Within HSE06, Hf incorporated on the Al sublattice in CuAu-I GaAlAs2 (an ordered alloy) is found to have a distance between Hf and its nearest neighbor As in the +1 charge state of 2.59 Å and a Δr(Hf) from the lattice site, q = +1 of 0.02 Å.